First-principles data

Task: estimate the DFT-r2SCAN result for cubic platinum dialuminide (Fm-3m) (fluorite-type structure, uniaxial strain normal to (100), lateral lattice fixed).
Answer: strain energy (at 18% tensile strain) 245.2 meV/atom, strain energy (at 21% tensile strain) 320.1 meV/atom and strain energy (at 24% tensile strain) 401.5 meV/atom

Task: estimate the DFT-r2SCAN result for Nb (Im-3m) (in tension along [111], other stresses relaxed).
Answer: strain energy (at 10% tensile strain) 24.3 meV/atom, strain energy (at 12.5% tensile strain) 44.4 meV/atom, strain energy (at 15% tensile strain) 72.2 meV/atom, strain energy (at 17.5% tensile strain) 107.7 meV/atom, strain energy (at 20% tensile strain) 149.9 meV/atom and strain energy (at 22.5% tensile strain) 198.4 meV/atom